DFT results

r²SCAN predicts that a neutral Al vacancy (site 5 of 6) in GaAl3As4 (P3m1) (64-atom cell, from the pure elements) has a formation energy of 4.30 eV.
LDA gives a Pd atom occupying an Ag lattice site in tetragonal Ba4AgZn (P4/mmm) (dopant: Pd, 25%) a density of states within about 0.4 eV of the Fermi level of 0.945 states/eV per atom.
TM gives a Mn atom occupying a Cu lattice site in stannite Cu2HgGeS4 (I-42m) (site fraction 1/8) (remark: doubtful: the moment doesn't fit the electron count, so bands are partly filled on this k-mesh) a calculated gap between filled and empty levels of 0.000 eV.
HSE gives Ru substituting for Ga in chalcopyrite CuGaTe2 (I-42d) (1 in 10) a net spin moment of the cell of 1 μB and a largest spin moment on one atom of 0.750 μB.
TM gives a Hg atom occupying a Ga lattice site (site 4 of 6) in monoclinic Ga3AlN3As (Pm) (site fraction 1/12) (remark: doubtful: it includes the strain energy of another functional's geometry) a substitution energy of 1.26 eV.
SevenNet-0 (machine-learned potential) predicts that monoclinic ThZrTiO6(010) surface (Cm) (film 5.8 angstroms in thickness) has a surface energy of 0.85 J/m².
HSE predicts that a Sr atom occupying a K lattice site (10-fold site) in tetragonal K5PdO2Br (P4/mmm) (site fraction 1/20) has a calculated gap between filled and empty levels of 0.000 eV.
GGA-PBEsol gives Ca2PdIn (P4/mmm) a volume of 24.0 Å³ per atom.
r²SCAN gives tetragonal RhSn4(001) surface (I4_1/acd) (film 17.4 angstroms in thickness) a mean distance to the nearest neighbour of 2.725 Å, a distance between the film's outermost nuclei of 14.69 Å and a shortest distance between two atoms of 2.678 Å.
r²SCAN gives a B atom occupying an O lattice site in hexagonal LiNbO2 (P6_3/mmc) (site fraction 1/16) a lattice constant a of 2.940 Å, a lattice constant c of 10.41 Å, a mean distance from the doped site to its 6 nearest neighbours of 2.184 Å and a change in volume per atom of 2.584 %.
HSE gives a neutral Nb vacancy (site 5 of 5) in monoclinic Nb11Mo (C2/m) (periodic cell with 36 atoms) a density of states within about 0.4 eV of the Fermi level of 1.059 states/eV per atom.
PBEsol+D3(BJ) gives a Hg atom occupying an In lattice site (next to 1 In and 3 Se) in monoclinic In2GaSe3 (C2/m) (site fraction 1/12) (remark: doubtful: it includes the strain energy of another functional's geometry) a substitution energy of 1.21 eV.
MACE-MPA-0 (machine-learned potential) gives Co2RhNiAgAl5 (Amm2) a shear modulus (Hill average) of 59.34 GPa, a Young's modulus (Hill average) of 158.9 GPa, a highest zone-centre vibration of the computed cell of 359.5 cm⁻¹, a Poisson's ratio (Hill average) of 0.339, a longitudinal speed of sound in a polycrystal of 6.040 km/s and a transverse speed of sound in a polycrystal of 2.978 km/s.
HSE gives hexagonal HfOsAs(10-10) surface (P-62m) (film 11.3 angstroms in thickness) a calculated band gap of 0.00 eV. In the lab, bulk HfOsAs (C22 (Fe2P type), P-62m) shows a band gap of 0 eV (a metal, no gap).
HSE gives monoclinic PtAg3(010) surface (C2/m) (film 8.5 angstroms in thickness) a calculated band gap of 0.00 eV.
GGA-PBEsol predicts that Ba2MgBi2 (Ibam) has a shear modulus (Hill average) of 14.22 GPa, a Young's modulus (Hill average) of 36.80 GPa, a Poisson's ratio (Hill average) of 0.294, a longitudinal speed of sound in a polycrystal of 2.809 km/s and a transverse speed of sound in a polycrystal of 1.518 km/s.